DFT results

Crystal; Symmetry; System; Theory; Remark; Result
pristine Ru(0001); -; "band of the bend of CH bonded to two C and two Ru (mixed with the skeletal bend at CH bonded to two C and two Ru; bend of CH bonded to two C and Ru; the lower in wavenumber of 2 such; one mode per cell) at the reacting site after the step RuCp2 → Ru(C5H5)* + C5H5*, supercell cross-section 1.0 nm²"; DFT-PBEsol; "such values missed their lab check in r2SCAN+rVV10; the product may have lower forms"; harmonic wavenumber 750 cm-1
α-Al₂O₃; -; carbon-for-aluminum substitution complexed with a lanthanum-for-aluminum substitution, charge +2, C1 symmetry, local vibrational mode: the 2nd highest of 3; DFT (r2SCAN); its lab check passed, but had no case like this; "harmonic wavenumber 1403 cm-1; harmonic wavenumber (¹³C in place of ¹²C at the defect's C) 1363 cm-1"
HfO2; Pca21; Y on Hf's site next to interstitial H, charge 0, C1 symmetry, local vibrational mode: the 2nd highest of 2, a bend or wag of H across its bond to O; PBEsol at r²SCAN's lattice; -; harmonic wavenumber 930 cm-1
pristine Rh(111); -; "band of the rock of CH3 bonded to two Rh (the lower in wavenumber of 2 such; one mode per cell) at the reacting site before the step Me* + H* → CH4 (earlier: CH4 dissociates at a bond to H), supercell cross-section 1.0 nm²"; rev-vdW-DF2; such values missed their lab check in r2SCAN+rVV10; harmonic wavenumber 609 cm-1